Calculated properties

Li<sub>3</sub>PS<sub>2</sub>Se<sub>2</sub> (space group #5), neutral v<sub>Se</sub>, 32 atoms/cell by WC → calculated widest gap in the density of states around E<sub>F</sub> 2.051 eV, calculated energy gap between occupied and unoccupied states 2.051 eV
Li<sub>3</sub>Bi (lithium bismuthide) (space group #194), (0001) facet, d<sub>slab</sub> = 8.5 Å by hybrid DFT (HSE06) → ionization potential (IP) 3.38 eV [lab value: Li3Bi (Fm-3m): ionisation energy = 3.6 eV (photoemissive threshold)]
SnSiO<sub>4</sub> (space group #65), (010) facet, d<sub>slab</sub> = 12.9 Å by DFT (PBEsol) → surface energy σ 1.24 J/m^2
LaBi<sub>2</sub> (space group #64), Y<sub>La</sub>, 1 in every 8 substituted by rev-vdW-DF2 → substitutional energy 0.52 eV
EuPb<sub>3</sub>Te<sub>4</sub> (space group #221), Sb<sub>Te</sub> (next to 6 Pb), 6.25% Sb substitution by DFT (PBE) → unit-cell edge length a 6.565 Å, mean distance between the dopant and its 6 nearest neighbours 3.188 Å, atomic volume change ΔΩ/Ω<sub>0</sub> -0.433 %
TiSeTe (space group R3m), sheet, 1 layer by DFT-LDA (remark: doubtful) → EA 5.50 eV
Na<sub>8</sub>Ti<sub>3</sub>SnO<sub>12</sub> (space group #5) by MACE-MPA-0 (machine-learned potential) (remark: doubtful: the cell and its end members may not have kept one structure) → enthalpy of mixing ΔH<sub>mix</sub> from the C2/c end members Na<sub>2</sub>TiO<sub>3</sub> and Na<sub>2</sub>SnO<sub>3</sub> 11.19 meV atom⁻¹
Co, (0001) film, about 10 Å thick by DFT-LDA → DOS near E<sub>F</sub> (about ±0.2 eV) 0.989 states/eV per atom, near-E<sub>F</sub> spin polarization -53.47 %, largest single-site spin moment (m<sub>max</sub>) 1.633 μB
Si<sub>3</sub>C (space group #31), (100) facet, d<sub>slab</sub> = 5.0 Å by DFT (PBEsol) → mean NN distance 1.820 Å, film thickness t from the outermost nuclear positions 3.333 Å, minimum interatomic distance 1.782 Å
WMo<sub>3</sub>S<sub>5</sub>Se<sub>3</sub> (space group #6) by optB88-vdW → volume per atom 19.5 A^3/atom
NbMn (space group #166), (10-10) facet, d<sub>slab</sub> = 5.2 Å by DFT (PBE) (remark: doubtful) → E<sub>vac</sub> − E<sub>F</sub> 4.34 eV
Ta<sub>3</sub>V<sub>3</sub>B<sub>4</sub> (space group #10), N<sub>B</sub> (site 1 of 2), 25% N substitution by r2SCAN+D3(BJ)-ATM+SOC (remark: doubtful: the average over energy may be far from the value at the Fermi level itself, and can even change the other way) → DOS near E<sub>F</sub> (about ±0.4 eV) 0.344 states/eV per atom
NbP (niobium phosphide) (space group #187) by WC → DOS near E<sub>F</sub> (about ±0.4 eV) 0.309 states/eV per atom
Ga<sub>4</sub>TeSe<sub>2</sub>S (space group #156) by r2SCAN+D3(BJ) → calculated widest gap in the density of states around E<sub>F</sub> 0.995 eV, calculated energy gap between occupied and unoccupied states 0.995 eV
K<sub>2</sub>Na<sub>2</sub>H<sub>4</sub>SeS<sub>3</sub> (space group #8) by PET-OMat-S+D3(BJ) (machine-learned potential) → E<sub>form</sub> -0.78 eV per atom
TaTiC<sub>2</sub> (space group #123), (110) facet, d<sub>slab</sub> = 11.0 Å by DFT (r2SCAN) → calculated band gap 0.00 eV
Sc2CuGeN4 (space group P-6m2) by PET-OMAD-S (machine-learned potential) → E<sub>form</sub> -0.62 eV per atom
delta′-NbN (space group P63/mmc), (10-10) surface, 5.1 Å film by DFT (PBEsol) → surface energy σ 2.48 J/m^2
Na2LiN3C3O3 (space group Cm) by DFT (PBE) → conduction-band effective mass 0.67 m_e
FeB-type TiSi (space group Pnma), (001) surface, 14.9 Å film by DFT (PBEsol) → mean NN distance 2.453 Å, film thickness t from the outermost nuclear positions 14.07 Å, minimum interatomic distance 2.368 Å
ZrOS (zirconium oxysulfide) (space group #198), (001) facet, d<sub>slab</sub> = 8.5 Å by RPBE (remark: doubtful: it includes the strain energy of another functional's geometry) → surface energy σ 1.39 J/m^2
PtSb<sub>2</sub> (platinum diantimonide) (space group #164), (10-10) facet, d<sub>slab</sub> = 6.9 Å by PBE+D3(BJ)-ATM+SOC → calculated band gap 0.00 eV [lab value: bulk PtSb2 (pyrite, Pa-3): band gap = 0.11 eV]
Ir (iridium), neutral v<sub>Ir</sub>, 27-atom cell, μ<sub>i</sub> = μ<sub>i</sub>(pure element) by SevenNet-l3i5 (machine-learned potential) → defect formation energy 1.07 eV [lab value: Ir (Fm-3m): vacancy formation energy = 1.97 eV]
TiCoPtAl (space group #47) by DFT (PBEsol) → unit-cell edge length a 3.494 Å, b-axis lattice constant 3.848 Å, lattice parameter c 4.015 Å